formula, symmetry, functional, avg. Bader charge (Sr) [e], avg. Bader charge (Cu) [e], avg. Bader charge (N) [e]
Cu₃Sr₆N₅, "P4₂mc, No. 105", r2SCAN, 1.41, 0.08, -1.74